First-principles data

Q: What does PBEsol+DMFT give for the (11$\bar{2}$0) rhombohedral Fe-Pd compound FePd$_{3}$ surface [R$\bar{3}$m, no. 166] (slab thickness = 4.1 Å)?
A: The largest paramagnetic-state d-shell local moment at long times is 3.023 μ_B and the largest unscreened (instantaneous) d-shell local moment is 3.116 μ_B.

Q: What does PBEsol+DMFT give for a (100) slab of tetragonal SrMnNiAs$_{2}$ (strontium manganese nickel arsenide) [I$\bar{4}$m2, no. 119] (slab thickness = 4.0 Å)?
A: The largest paramagnetic-state d-shell local moment at long times is 3.443 μ_B and the largest unscreened (instantaneous) d-shell local moment is 3.610 μ_B.

Q: What does PBEsol+DMFT give for Cu2Ni5 [C2/m]?
A: The largest paramagnetic-state d-shell local moment at long times is 0.311 μ_B, the largest unscreened (instantaneous) d-shell local moment is 1.024 μ_B and the mass enhancement m*/m is 2.247.

Q: What does PBEsol+DMFT give for an atomically thin sheet of monoclinic Hf$_{2}$VS$_{4}$Te$_{2}$ [C2/m, no. 12] (1L)?
A: The largest paramagnetic-state d-shell local moment at long times is 1.840 μ_B, the largest unscreened (instantaneous) d-shell local moment is 2.323 μ_B and the mass enhancement m*/m is 3.109.

Q: What does PBEsol+DMFT give for the (111) surface of Mn8N [Fm-3m] (8.2 Å film)?
A: The largest paramagnetic-state d-shell local moment at long times is 3.002 μ_B and the largest unscreened (instantaneous) d-shell local moment is 3.336 μ_B.

Task: estimate the PBEsol+DMFT result for a neutral Rh-site vacancy (V$_\text{Rh}$) in tetragonal LaRhAsO [P4/nmm, no. 129] (32-atom supercell).
Answer: largest paramagnetic-state d-shell local moment at long times 0.148 μ_B and largest unscreened (instantaneous) d-shell local moment 1.226 μ_B

Q: What does PBEsol+DMFT give for 2H-NbS2 [P63/mmc]?
A: The largest paramagnetic-state d-shell local moment at long times is 0.263 μ_B and the largest unscreened (instantaneous) d-shell local moment is 1.691 μ_B.

Q: What does PBEsol+DMFT give for the (111) surface of Mn3Ir [Pm-3m] (6.2 Å film) (remark: doubtful: the result may owe much to the strain of another method's geometry)?
A: The largest paramagnetic-state d-shell local moment at long times is 2.444 μ_B and the largest unscreened (instantaneous) d-shell local moment is 3.010 μ_B.

Task: estimate the PBEsol+DMFT result for a Cd-for-Al substitution (Cd$_\text{Al}$) (next to 2 Co, 2 Ni and 4 Pt) in monoclinic Co-Pt-Ni-Al compound CoPt$_{3}$Ni$_{2}$Al$_{6}$ [C2/m, no. 12] (1-in-12 replacement) (remark: not the ground state).
Answer: largest paramagnetic-state d-shell local moment at long times 0.755 μ_B and largest unscreened (instantaneous) d-shell local moment 1.470 μ_B

Task: estimate the PBEsol+DMFT result for monoclinic MnNi$_{4}$Ge (manganese nickel germanide) [C2/m, no. 12].
Answer: largest paramagnetic-state d-shell local moment at long times 3.215 μ_B and largest unscreened (instantaneous) d-shell local moment 3.443 μ_B

Q: What does PBEsol+DMFT give for rhombohedral MnCo$_{4}$Te$_{6}$ (manganese cobalt telluride) [R$\bar{3}$, no. 148] (remark: not the ground state)?
A: The largest paramagnetic-state d-shell local moment at long times is 3.009 μ_B and the largest unscreened (instantaneous) d-shell local moment is 3.256 μ_B.

Q: What does PBEsol+DMFT give for the (100) surface of RhNiP [P4/nmm] (5.2 Å film)?
A: The largest paramagnetic-state d-shell local moment at long times is 0.076 μ_B and the largest unscreened (instantaneous) d-shell local moment is 1.200 μ_B.

Q: What does PBEsol+DMFT give for tetragonal Ir-Rh-Co-Al compound IrRh$_{3}$Co$_{4}$Al$_{8}$ [P4/mmm, no. 123]?
A: The largest paramagnetic-state d-shell local moment at long times is 0.242 μ_B, the largest unscreened (instantaneous) d-shell local moment is 1.360 μ_B and the mass enhancement m*/m is 1.405.

Q: What does PBEsol+DMFT give for tetragonal Co-Pd-Al compound CoPd$_{2}$Al$_{3}$ [P4/mmm, no. 123]?
A: The largest paramagnetic-state d-shell local moment at long times is 0.327 μ_B, the largest unscreened (instantaneous) d-shell local moment is 1.352 μ_B and the mass enhancement m*/m is 1.470.

Task: estimate the PBEsol+DMFT result for a Si-for-Sb substitution (Si$_\text{Sb}$) in trigonal Zr$_{6}$VSb$_{2}$ (zirconium vanadium antimonide) [P31m, no. 157] (1-in-6 replacement).
Answer: largest paramagnetic-state d-shell local moment at long times 0.260 μ_B and largest unscreened (instantaneous) d-shell local moment 1.925 μ_B

Task: estimate the PBEsol+DMFT result for tetragonal Ta$_{4}$CoP (tantalum cobalt phosphide) [I422, no. 97].
Answer: largest paramagnetic-state d-shell local moment at long times 0.113 μ_B and largest unscreened (instantaneous) d-shell local moment 1.460 μ_B

Q: What does PBEsol+DMFT give for a Cd-for-Co substitution (Cd$_\text{Co}$) in tetragonal Co$_{2}$ZrSi$_{2}$ (cobalt zirconium silicide) [I4/mmm, no. 139] (x_Cd = 25%)?
A: The largest paramagnetic-state d-shell local moment at long times is 0.223 μ_B and the largest unscreened (instantaneous) d-shell local moment is 1.365 μ_B.

Q: What does PBEsol+DMFT give for a (101) slab of tetragonal CaLa$_{2}$Cu$_{2}$O$_{6}$ (calcium lanthanum copper oxide) [I4/mmm, no. 139] (slab thickness = 3.7 Å)?
A: The largest paramagnetic-state d-shell local moment at long times is 0.818 μ_B and the largest unscreened (instantaneous) d-shell local moment is 0.932 μ_B.

Q: What does PBEsol+DMFT give for Sn substituting for Pb in NiPbF6 [R-3] (1 in 4)?
A: The largest paramagnetic-state d-shell local moment at long times is 1.914 μ_B and the largest unscreened (instantaneous) d-shell local moment is 1.937 μ_B.

Task: estimate the PBEsol+DMFT result for nickel aluminum oxide spinel.
Answer: largest paramagnetic-state d-shell local moment at long times 1.903 μ_B and largest unscreened (instantaneous) d-shell local moment 1.929 μ_B

Task: estimate the PBEsol+DMFT result for a Pd-for-Y substitution (Pd$_\text{Y}$) in triclinic Y$_{2}$C$_{3}$N$_{6}$ [P$\bar{1}$, no. 2] (1-in-6 replacement).
Answer: largest paramagnetic-state d-shell local moment at long times 0.304 μ_B and largest unscreened (instantaneous) d-shell local moment 1.065 μ_B

Task: estimate the PBEsol+DMFT result for a Ti-for-Hf substitution (Ti$_\text{Hf}$) in trigonal Hf$_{2}$CrB$_{6}$ (hafnium chromium boride) [P$\bar{3}$1m, no. 162] (1-in-6 replacement).
Answer: largest paramagnetic-state d-shell local moment at long times 1.399 μ_B and largest unscreened (instantaneous) d-shell local moment 2.342 μ_B

Task: estimate the PBEsol+DMFT result for a (11$\bar{2}$0) slab of trigonal CsYMnBr$_{6}$ (cesium yttrium manganese bromide) [P312, no. 149] (slab thickness = 3.5 Å).
Answer: largest paramagnetic-state d-shell local moment at long times 4.858 μ_B and largest unscreened (instantaneous) d-shell local moment 4.873 μ_B

Q: What does PBEsol+DMFT give for a Sc-for-Ta substitution (Sc$_\text{Ta}$) (next to 12 Co and 4 Ta) in tetragonal Ti-Ta-Co compound TiTa$_{3}$Co$_{8}$ [P$\bar{4}$m2, no. 115] (1-in-6 replacement)?
A: The largest paramagnetic-state d-shell local moment at long times is 0.288 μ_B and the largest unscreened (instantaneous) d-shell local moment is 1.624 μ_B.